{"compound": "Pb3SnS3Se", "space_group": "R3m", "method": "DFT-PBEsol", "volume [A^3/atom]": 26}